Calculated properties

| crystal | method | remark | result |
|---|---|---|---|
| CH3CH2CH2C adsorbed on the Mo(110) surface | rev-vdW-DF2 | - | minimum adsorbate–surface C–Mo distance 2.08 angstrom; longest C–C bond in the adsorbed species 1.53 angstrom |
| CH2C(C)NH2 adsorbed on the Mo/N-terminated (001) surface of β-Mo2N | rev-vdW-DF2 | the program warned about an electronic state | minimum adsorbate–surface C–Mo distance 2.06 angstrom; minimum adsorbate–surface N–Mo distance 2.24 angstrom; longest C–C bond in the adsorbed species 1.43 angstrom; adsorbate C–H bond length 1.09 angstrom; adsorbate C–N bond length 1.46 angstrom; adsorbate N–H bond length 1.02 angstrom |